monoclinic HfO2 in P21/c, Ti on Hf's site next to interstitial Li, charge -1, spin 1, about C1 symmetry, nucleus: O with 3 Hf at 2.09 to 2.18 Å and 1 Ti at 2.19 Å, 2.19 Å from the atom with the most spin by PBEsol on HSE06 geometries => isotropic hyperfine parameter a for ¹⁷O 2.63 MHz, ¹⁷O dipolar hyperfine coupling T (A∥ = a_iso + 2T) 0.87 MHz, Voronoi atomic spin population ρ 0.039 electrons
alpha-Al2O3, Cd-on-Al substitution (Cd_{Al}), charge 0, spin 1/2, about C1 symmetry, nucleus: O with 3 Al at 1.81 to 1.93 Å and 1 Cd at 2.06 Å, 2.99 Å from the atom with the most spin by DD-PBE0 on HSE06 geometries => isotropic hyperfine parameter a for ¹⁷O -4.72 MHz, ¹⁷O dipolar hyperfine coupling T (A∥ = a_iso + 2T) -9.49 MHz, ¹⁷O CQ 2.15 MHz, Voronoi atomic spin population ρ 0.050 electrons
monoclinic ZrO2, Y-on-Zr substitution (Y_{Zr}), charge 0, spin 1/2, about C1 symmetry, nucleus: O with 3 Zr at 2.06 to 2.18 Å, 2.68 Å from the atom with the most spin by PBEsol on HSE06 geometries (remark: a lower, rearranged state exists) => isotropic hyperfine parameter a for ¹⁷O -6.68 MHz, ¹⁷O dipolar hyperfine coupling T (A∥ = a_iso + 2T) -13.8 MHz, Voronoi atomic spin population ρ 0.090 electrons
ordered Hf0.5Zr0.5O2 in Pc, Al-Sc pair (Al_{Zr}–Sc_{Hf}), polar orthorhombic phase, Hf and Zr in alternate (001) planes, charge -1, spin 1/2, about C1 symmetry, nucleus: O with 1 Al at 1.98 Å, 1 Zr at 2.04 Å and 1 Hf at 2.13 Å, 2.5 Å from the atom with the most spin by r²SCAN on HSE06 geometries (remark: this charge is never the stable one; in a test radical the isotropic part was over 25% off the all-electron value) => isotropic hyperfine parameter a for ¹⁷O -20.3 MHz, ¹⁷O dipolar hyperfine coupling T (A∥ = a_iso + 2T) -16.0 MHz